r2SCAN predicts that CdGeP2 chalcopyrite has an electrons per atom (filled shells, Cd 4d) of 10, a band centre from the valence band top (filled shells, Cd 4d) of -8.45 eV, an electrons per atom (filled shells, Ge 4s) of 1.3, a band centre from the valence band top (filled shells, Ge 4s) of -9.98 eV, an electrons per atom (filled shells, Ge 4p) of 2.4 and an electrons per atom (filled shells, P 3p) of 4.0.

r2SCAN predicts that TlCu2O2(SeO4)2 (space group C2/m) has an electrons per atom (filled shells, Se 4p) of 1.4, a band centre from the Fermi level (filled shells, Se 4p) of -6.18 eV, an electrons per atom (filled shells, O 2p) of 4.8 and a band centre from the Fermi level (filled shells, O 2p) of -3.20 eV.

r2SCAN gives NdBi2O4Br (space group P4/mmm, #123) an electrons per atom (filled shells, O 2p) of 5.0, a band centre from the valence band top (filled shells, O 2p) of -2.16 eV, an electrons per atom (filled shells, Br 4p) of 5.6 and a band centre from the valence band top (filled shells, Br 4p) of -1.53 eV.

r2SCAN predicts that Ti2RhPt6 (space group C2/m, #12) has an electrons per atom (filled shells, Ti 3d) of 2.8, a band centre from the Fermi level (filled shells, Ti 3d) of -2.77 eV, an electrons per atom (filled shells, Rh 4d) of 8.3, a band centre from the Fermi level (filled shells, Rh 4d) of -2.89 eV, an electrons per atom (filled shells, Pt 5d) of 8.9 and a band centre from the Fermi level (filled shells, Pt 5d) of -3.68 eV.

r2SCAN+rVV10 gives TlAsO2 (space group Cc) an electrons per atom (filled shells, As 4p) of 1.8, a band centre from the valence band top (filled shells, As 4p) of -3.75 eV, an electrons per atom (filled shells, O 2p) of 4.9 and a band centre from the valence band top (filled shells, O 2p) of -3.04 eV.

r2SCAN+U gives BiCu2RuO6 (space group C2/c) an electrons per atom (filled shells, Ru 4d) of 5.5, a band centre from the valence band top (filled shells, Ru 4d) of -4.44 eV, an electrons per atom (filled shells, O 2p) of 5.0 and a band centre from the valence band top (filled shells, O 2p) of -3.58 eV.

r2SCAN gives Ba3Ag2Zn (space group Pnma) an electrons per atom (filled shells, Ba 5p) of 6.0, a band centre from the Fermi level (filled shells, Ba 5p) of -14.49 eV, an electrons per atom (filled shells, Ag 4d) of 9.9, a band centre from the Fermi level (filled shells, Ag 4d) of -4.94 eV, an electrons per atom (filled shells, Zn 3d) of 10 and a band centre from the Fermi level (filled shells, Zn 3d) of -7.48 eV.

r2SCAN+rVV10 predicts that NpCCl (space group C2/m, #12) has an electrons per atom (filled shells, Np 6d) of 2.0, an electrons per atom (filled shells, Np 5f) of 4.1, a band centre from the valence band top (filled shells, Np 5f) of -0.53 eV, an electrons per atom (filled shells, C 2p) of 2.9, an electrons per atom (filled shells, Cl 3p) of 5.3 and a band centre from the valence band top (filled shells, Cl 3p) of -4.62 eV.

r2SCAN predicts that FeCo5Ga4 (space group P4/mmm, #123) has an electrons per atom (filled shells, Ga 4p) of 2.4 and a band centre from the Fermi level (filled shells, Ga 4p) of -4.59 eV.

r2SCAN predicts that Sr2Ag3Ga4Al (space group P-4m2, #115) has an electrons per atom (filled shells, Ag 4d) of 9.7, a band centre from the Fermi level (filled shells, Ag 4d) of -5.29 eV, an electrons per atom (filled shells, Ga 4s) of 1.4, a band centre from the Fermi level (filled shells, Ga 4s) of -6.18 eV, an electrons per atom (filled shells, Ga 4p) of 2.6 and a band centre from the Fermi level (filled shells, Ga 4p) of -2.45 eV.

r2SCAN gives TiNbFe2 (space group P4/mmm, #123) an electrons per atom (filled shells, Ti 3d) of 2.9, a band centre from the Fermi level (filled shells, Ti 3d) of -1.97 eV, an electrons per atom (filled shells, Nb 4d) of 4.3, a band centre from the Fermi level (filled shells, Nb 4d) of -2.69 eV, an electrons per atom (filled shells, Fe 3d) of 6.8 and a band centre from the Fermi level (filled shells, Fe 3d) of -2.09 eV.

r2SCAN+U predicts that Rb4PuO5 (space group I4/m) has an electrons per atom (filled shells, Rb 4p) of 5.9, a band centre from the valence band top (filled shells, Rb 4p) of -10.82 eV, an electrons per atom (filled shells, Pu 6d) of 1.7, a band centre from the valence band top (filled shells, Pu 6d) of -3.18 eV, an electrons per atom (filled shells, Pu 5f) of 4.7 and a band centre from the valence band top (filled shells, Pu 5f) of -1.94 eV.

r2SCAN gives Gd5O4(TeO3)2Br3 (space group C2/m, #12) an electrons per atom (filled shells, Te 5p) of 1.9, a band centre from the valence band top (filled shells, Te 5p) of -4.30 eV, an electrons per atom (filled shells, Br 4p) of 5.5, a band centre from the valence band top (filled shells, Br 4p) of -1.08 eV, an electrons per atom (filled shells, O 2p) of 4.9 and a band centre from the valence band top (filled shells, O 2p) of -2.18 eV.

r2SCAN+rVV10 predicts that BaSrZnTe3 (space group Pnma, #62) has an electrons per atom (filled shells, Te 5p) of 5.3 and a band centre from the valence band top (filled shells, Te 5p) of -1.60 eV.

r2SCAN+rVV10 predicts that SbSe2 (space group P-3m1) has an electrons per atom (filled shells, Sb 5s) of 1.8, a band centre from the Fermi level (filled shells, Sb 5s) of -9.19 eV, an electrons per atom (filled shells, Sb 5p) of 2.5, an electrons per atom (filled shells, Se 4p) of 4.4 and a band centre from the Fermi level (filled shells, Se 4p) of -2.77 eV.

r2SCAN gives CaPtSi2 (space group Cmcm) an electrons per atom (filled shells, Pt 5d) of 9.0, a band centre from the Fermi level (filled shells, Pt 5d) of -4.41 eV, an electrons per atom (filled shells, Si 3p) of 3.1 and a band centre from the Fermi level (filled shells, Si 3p) of -3.53 eV.

r2SCAN+rVV10 gives BaCuCl3 (space group P21/c) an electrons per atom (filled shells, Ba 5p) of 6.0, a band centre from the valence band top (filled shells, Ba 5p) of -12.47 eV, an electrons per atom (filled shells, Cu 3d) of 9.8, a band centre from the valence band top (filled shells, Cu 3d) of -0.91 eV, an electrons per atom (filled shells, Cl 3p) of 5.7 and a band centre from the valence band top (filled shells, Cl 3p) of -3.54 eV.

r2SCAN gives BiCuPtSe3 (space group P212121, #19) an electrons per atom (filled shells, Bi 6s) of 1.9, a band centre from the valence band top (filled shells, Bi 6s) of -10.86 eV, an electrons per atom (filled shells, Bi 6p) of 2.5, an electrons per atom (filled shells, Cu 3d) of 9.7, a band centre from the valence band top (filled shells, Cu 3d) of -2.11 eV and an electrons per atom (filled shells, Pt 5d) of 8.8.

r2SCAN+rVV10 predicts that Cs6TeBr4 (space group Cmcm, #63) has an electrons per atom (filled shells, Br 4p) of 5.8 and a band centre from the valence band top (filled shells, Br 4p) of -2.87 eV.

r2SCAN+rVV10 predicts that Ag2AuAsSe4 (space group I-4) has an electrons per atom (filled shells, Ag 4d) of 9.8, a band centre from the Fermi level (filled shells, Ag 4d) of -3.82 eV, an electrons per atom (filled shells, Au 5d) of 9.6, a band centre from the Fermi level (filled shells, Au 5d) of -3.68 eV, an electrons per atom (filled shells, As 4s) of 1.6 and a band centre from the Fermi level (filled shells, As 4s) of -12.74 eV.

r2SCAN+rVV10 predicts that C8H11N5 (space group P-1, #2) has an electrons per atom (filled shells, C 2p) of 2.8, a band centre from the valence band top (filled shells, C 2p) of -5.68 eV, an electrons per atom (filled shells, H 1s) of 0.6, a band centre from the valence band top (filled shells, H 1s) of -6.57 eV, an electrons per atom (filled shells, N 2p) of 3.1 and a band centre from the valence band top (filled shells, N 2p) of -4.82 eV.

r2SCAN gives monoclinic NiP2 (space group C2/c, #15) an electrons per atom (filled shells, Ni 3d) of 8.8, a band centre from the valence band top (filled shells, Ni 3d) of -1.96 eV, an electrons per atom (filled shells, P 3p) of 3.5 and a band centre from the valence band top (filled shells, P 3p) of -4.33 eV.

r2SCAN+rVV10 predicts that CeSc2Br6 (space group C2/m, #12) has an electrons per atom (filled shells, Ce 5d) of 2.0, a band centre from the valence band top (filled shells, Ce 5d) of -3.25 eV, an electrons per atom (filled shells, Ce 4f) of 1.3, a band centre from the valence band top (filled shells, Ce 4f) of -0.18 eV, an electrons per atom (filled shells, Sc 3d) of 1.7 and a band centre from the valence band top (filled shells, Sc 3d) of -2.97 eV.

r2SCAN predicts that SrLaScO4 (space group Cmc21, #36) has an electrons per atom (filled shells, La 5d) of 1.2, a band centre from the valence band top (filled shells, La 5d) of -2.02 eV, an electrons per atom (filled shells, La 4f) of 0.2, a band centre from the valence band top (filled shells, La 4f) of -1.29 eV, an electrons per atom (filled shells, Sc 3d) of 1.2 and a band centre from the valence band top (filled shells, Sc 3d) of -2.19 eV.